Simulation summary

Crystal	Space group	System	Method	Remark	Result
M-phase (P21/c) HfO2 (100) film with 6 layers of metal ions and vacuum on both sides	-	with 1 adsorbed HCl per face in a 27 Å² surface unit cell	one-shot HSE06 on r2SCAN+rVV10 orbitals and geometries	not checked against measurements; sensitive to the arrangement of H	shift in bulk-based ionization potential from the bare-slab value (averaged over both surfaces) 0.78 eV
the reaction MoH2Cp2* → MoHCp2* + H* on Mo/N-terminated β-Mo2N(001)	-	-	harmonic transition-state theory on r2SCAN+rVV10//rev-vdW-DF2	the same calculation in rev-vdW-DF2 missed its lab check on barriers; it probably has a faster way to split	base-10 logarithm of the forward reaction rate constant in s⁻¹ at 200 °C 9.1; base-10 logarithm of the forward reaction rate constant in s⁻¹ at 300 °C 9.8; base-10 logarithm of the forward reaction rate constant in s⁻¹ at 400 °C 10.4; common logarithm of the rate constant of the back reaction in s⁻¹ per site, at 300 °C and unit coverages 11.0; log10 of the reactive sticking coefficient at 300 °C 0.0
non-crystalline SiO2	-	one Kr atom, lowest-energy interstitial site of one cell, centre 3.26 Å from the nearest pristine host atom, shortest contact with the host Kr···O 3.30 Å	r2SCAN+rVV10	not checked against measurements; a learned potential made the glass	binding energy of the dissolved species in the host (free gas as zero, negative if bound) -0.33 eV; zero-point correction to the dissolution energy 0.01 eV
F* on Mo(110) with 11.6 pre-adsorbed C* per nm²	-	A = 1.12 nm²	rev-vdW-DF2	the surface itself rearranges; the layer rearranges into a lower form than its reference; the search may have missed a lower arrangement of the layer; may include a further rebuilding of the surface	minimum bond length from adsorbed-species fluorine to surface molybdenum 1.88 Å
gaseous BMe2(NH3)	-	name: amminedimethylboron	ωB97M-V without VV10//ωB97X-D3(BJ)	not checked against measurements	average static electronic dipole polarizability 11.7 Å^3
amorphous Ga2O3 (a-Ga2O3)	-	Ga atom (bonded to 4 O; 3.74 Å from the defect) at an O vacancy (charge 0; the missing O was bonded to 3 Ga; nearest metals Ga at 1.5 Å, Ga at 1.7 Å, Ga at 2.2 Å, Ga at 3.3 Å and Ga at 3.5 Å)	DFT (r2SCAN)	not checked against measurements; a learned potential made the glass; with the core hole its sign may differ	Ga 1s binding energy shift in the initial-state approximation, relative to the Ga mean in the pristine film 0.03 eV; initial-state Ga 1s core-level binding energy shift relative to the same atom in the defect-free structure -0.05 eV
HZO (HfZrO4)	Cmmm, No. 65	tantalum at an interstitial site (Ta_i)	DD-RSH-CAM	a lower state may be missing; spin-orbit coupling matters here, and is left out; less sure for a partly filled d or f shell; a charge may not be stable; the carriers may be the host's own; this method missed its lab check	(2-/-) CTL above the VBM 5.78 eV; (2-/-) CTL below the CBM 0.67 eV; (3-/2-) CTL above the VBM 5.96 eV; (3-/2-) CTL below the CBM 0.49 eV
the gas-phase dissociative electron attachment e⁻ + WCpH2 → WH2⁻ + Cp	-	-	PBE0-D3(BJ)//ωB97X-D3(BJ)	not checked against measurements; a ground state's spin is unsure	minimum energy thermochemically required for the reaction at 0 K 3.42 eV
surface reaction SiH3OCH(CH2N(CH3)2)(CH3)(ads) → dmap(ads) + SiH3(ads) on Ni/Si-terminated NiSi(111)	-	dmap: 1-dimethylamino-2-propoxide	rev-vdW-DF2	not checked against measurements	ΔE of reaction with adsorbates at infinite separation -1.17 eV
amorphous WO3 with an OH density of 4.1 nm⁻², as a model of native W oxide	-	reaction Ru(cymene)(chd) → C16H21Ru* + H* (by C-H scission; Ru(cymene)(chd) = (1,3-cyclohexadiene)(p-cymene)ruthenium), supercell area of 1.46 nm²	r2SCAN+rVV10	this method missed its lab check on barriers; a lower path may exist; one patch of a glass that a learned potential made	ΔETS (vs. separated reactants) 0.32 eV
GaAs(110), with one OH on each top Ga and one H on each top As	-	etch step *Ga + *OH + HBr(g) → *Ga-Br + H2O(g) (HBr turning OH into H2O), cell area 1.35 nm²	r2SCAN+rVV10	the surface is metastable, as it has a lower form	length of the newly formed Ga-Br bond in the product 2.35 Å
gas-phase reaction SiPh(OMe)3 + NH3 → SiPh(NH2)(OMe)2 + MeOH	-	-	r2SCAN-D4//PBE0-D3(BJ)	not checked against measurements	ΔH_298K for the reaction 48.3 kJ/mol
diffusion of the Al vacancy along the Σ11 (113)[1-10] symmetric tilt grain boundary in L12 Al3Sc	-	-	DFT (r2SCAN)	not checked against measurements	migration activation energy Ea,m parallel to [1-10] 0.74 eV; migration activation energy Ea,m parallel to [33-2] 1.18 eV; migration barrier along the easiest direction, referenced to bulk -0.31 eV; migration barrier in the easiest direction minus the bulk's, plus the segregation energy -0.32 eV
amorphous InGaZnO_x (In/Ga/Zn molar ratio 5/1/3)	-	O atom (bonded to 2 In and 1 Zn; to 2 In, 1 Ga and 1 Zn without the defect; 2.11 Å from the defect) at an O vacancy holding one H (charge -1; as H on metal; the missing O was bonded to 3 In and 1 Zn; nearest metals In at 1.7 Å, Zn at 2.1 Å, In at 2.5 Å, In at 2.6 Å and In at 3.4 Å)	HSE06 on r2SCAN geometries	such values missed their lab check; a learned potential made the glass; it may ionize in a larger cell; metals trap two of the electrons, and in HSE06 such forms are almost never as stable as charge +1	¹⁷O C_Q 4.29 MHz
bare C54-TiSi2(001)	-	surface Ti atom (bonded to 8 Si, and to 2 N of the adsorbate; 1.8 Å below the adsorbate-free surface's top heavy atom) beside intact adsorbed N2, coverage 0.64 per nm²	PBEsol ΔSCF on r2SCAN+rVV10 geometries	its lab check passed, but had no case like this; the thin slab distorts; the surface is metastable, as it has a lower form; its calibration, in a metal, may not carry over; a bond of the surface opens	Ti 2p3/2 binding energy (referenced to the Fermi level, calibrated to one measured line) 454.14 eV
interstitial boron at the (221)[1-10] Σ9 symmetric tilt grain boundary of CsCl-type RuAl	-	one impurity atom per 0.80 nm²	DFT (PBEsol)	not checked against measurements	minimum segregation energy over all sites, referenced to an interstitial site in bulk RuAl (negative = attractive) -1.75 eV
fluorite-type CoSi2	Fm-3m	Mg on Co's site next to a vacancy of Co, in the lowest form on its migration path	DFT (r2SCAN)	not checked against measurements	lowest principal elastic dipole moment (positive sign: defect expands the lattice) 4.9 eV; intermediate eigenvalue of the elastic dipole tensor (positive for lattice expansion) 14.3 eV; highest principal component of the elastic dipole tensor, P_max (positive for expansion of the host) 15.3 eV
(20-25) symmetric tilt grain boundary about the [1-210] axis in hcp Os	-	-	LAK + Landauer transport	the same calculation in r2SCAN missed its lab check; a lower structure may exist; may depend on the cell's size	area-specific resistance 0.868 fΩ m²; mean electron reflectance 55.6 %; G/A (Landauer) 0.6405 ×10¹⁵ S/m²
titanium monosilicide (TiSi)	Pnma, No. 62	migration of a lattice Si atom into a neighboring V_Si site, jump distance 3.42 Å, fractional displacement (0.5, 0, -0.21)	RPBE + a wind-force scattering model	the same calculation in r2SCAN missed its lab check; may be far off, as the crystal has few carriers; its sign is often wrong in transition metals	wind effective valence times resistivity, K, with the current parallel to the atomic jump (negative sign for a wind force along the electron flow) 93 μΩ cm
low-density a-InGaZnO4 (ρ = 5.24 g/cm³)	-	O atom (bonded to 2 Ga and 1 Zn; 2.96 Å from the defect) at an O vacancy holding one H (charge -1; as H on metal; the missing O was bonded to 1 In, 1 Ga and 1 Zn; nearest metals Zn at 1.6 Å, Ga at 2.1 Å, In at 2.7 Å, In at 3.6 Å and In at 3.7 Å)	HSE06 on r2SCAN geometries	such values missed their lab check; a learned potential made the glass; metals trap two of the electrons, and in HSE06 such forms are almost never as stable as charge +1; includes a lasting rearrangement of the glass	¹⁷O C_Q 5.93 MHz
neutral Sc atom interacting with a neutral Os atom in vacuum	-	ΔE = E_pair − ΣE_atom, lowest electronic state identified	scalar-relativistic MP2	not checked against measurements	interaction energy at a separation of 0.45 Å 2893.7 eV; interaction energy at a separation of 0.5 Å 2077.9 eV; interaction energy at a separation of 0.6 Å 1141.9 eV; interaction energy at a separation of 0.7 Å 650.5 eV; interaction energy at a separation of 0.8 Å 372.6 eV; interaction energy at a separation of 0.9 Å 216.6 eV
neutral K atom interacting with a neutral I atom in vacuum	-	lowest-energy spin-unrestricted solution found	scalar-relativistic CCSD(T)	unlike r2SCAN's	Nα − Nβ at R = 1.3 Å 0.00
CH2 adsorbed on the Ru(10-11) surface	-	-	RPBE//rev-vdW-DF2	the same calculation in rev-vdW-DF2 missed its lab check	energy of formation from CH4(g) and H2(g) 0.71 eV
a-Si3N4 with 4.3 NH2/nm² and 4.3 NH/nm²	-	full inhibitor layer of 1,2,4-triazole (bound by triazole + NH2* → C2H2N3* + NH3), surface cell area 1.16 nm², 3.4 molecules nm⁻²	r2SCAN+rVV10	one patch of a glass that a learned potential made; the slab has a lower form; this layer may not form	largest opening diameter after removal of the most weakly bound molecule 4.9 Å; van der Waals surface coverage 0.63; maximum pinhole diameter 3.5 Å; mean height of the topmost atoms of the molecules above the surface 2.7 Å
one Ag atom on free-standing pristine monolayer 1H-WS2	-	-	RPBE on r2SCAN+rVV10 geometries	the same calculation in r2SCAN+rVV10 missed its lab check	Eb at the lowest-energy site, relative to the free atom (positive = bound) 0.03 eV; ETS (through-sheet penetration, free atom = 0) 8.05 eV
Mg-doped layered hexagonal ZnO (16.7% of cation sites, layers held flat)	-	in-plane cell vectors of the wurtzite phase's (0001) plane scaled by -1% biaxial strain, one special quasi-random Zn40Mg8O48 cell	HSE06 on r2SCAN+rVV10 geometries	not checked against measurements	energy relative to the wz film 332.7 meV per formula unit
isolated neutral F–F atom pair	-	best candidate found for the electronic ground state	scalar-relativistic r2SCAN	-	HOMO energy at 0.3 Å -5.38 eV; HOMO energy at 0.35 Å -4.65 eV; HOMO energy at 0.4 Å -4.09 eV; HOMO energy at 0.45 Å -3.64 eV; HOMO energy at 0.5 Å -2.62 eV; HOMO energy at 0.6 Å -1.09 eV
vacant O site in amorphous In–Ga–Zn oxide (In:Ga:Zn = 3:2:1)	-	sample #3, 174 atoms	HSE06 (relaxed in HSE06)	a learned potential made the glass; not checked against measurements; corrected for the glass's own relaxation	long-range migration barrier from the lowest-energy site, charge state +2 1.18 eV
V_O defect in amorphous In-Zn oxide, In/Zn = 2/1	-	EF at CBM, ½O2 as reference state, 168-atom structure no. 2	DFT (r2SCAN)	a learned potential made the glass; not checked against measurements; the highest saddle's energy is only estimated	E_f + Em (lowest formation energy, long-range migration barrier), q = +2 2.14 eV
initially bare Cu(111), after adsorbing 13.7 Cl per nm²	-	reaction Cl(g) → Cl(surface), 0.66 nm² cell	RPBE//r2SCAN+rVV10	r2SCAN+rVV10 missed its lab check; a rebuilt layer, which a real surface needn't reach	mean differential reaction energy over the range from zero to this coverage -2.32 eV
reaction Rh(EtCp)(chd)* → Rh(chd)* + (EtCp)* on Rh(111)	-	chd: 1,3-cyclohexadiene	harmonic transition-state theory on RPBE//rev-vdW-DF2	the path may rise further; only an estimate, as no saddle converged; the reactant is unbound in this method, so this means little	base-10 logarithm of the forward reaction rate constant in s⁻¹ at 200 °C 6.2; base-10 logarithm of the forward reaction rate constant in s⁻¹ at 300 °C 7.3; base-10 logarithm of the forward reaction rate constant in s⁻¹ at 400 °C 8.1
perovskite SrTiO3 with 1 Sc and 1 Nb both substituting for Ti per 8 formula units	-	minimum-energy configuration among those sampled, fully optimized, Cm symmetry, a ≤ b ≤ c in pseudocubic notation	DFT (LDA)	the same calculation in PBEsol on the r2SCAN+rVV10 structure missed its lab check; functionals give different space groups	aa component of the electronic dielectric tensor 5.81; relative permittivity at optical frequencies for E ∥ b 5.97; optical dielectric constant along the c axis 5.97